Calculated properties

| Formula | Space group | Case | Theory | Result |
|---|---|---|---|---|
| Sn2NiCu5 | Pmm2 | under uniaxial strain of +2.4% in the [001] direction | LAK | density of states within about 0.2 eV of the Fermi level 0.330 states/eV per atom |
| AlInMgO4 | R3m | - | DFT (PBE) | volume 11.7 Å³/atom |
| LiHNb2O6 | R3 | at p = 1.5 GPa | WC | volume 9.6 Å³/atom |
| NbTa3TiC5 | Imm2 | under uniaxial strain of -0.75% in the [001] direction | DFT (PBE) | volume 11.0 Å³/atom |